First-principles data

Within LDA, CdHfCl6 [R-3m] is found to have a m<sub>e</sub>* of 1.22 m_0. monoclinic Zr<sub>2</sub>TiGeO<sub>8</sub> [#8] was studied in PBEsol, where its m<sub>e</sub>* equals 1.63 m_0.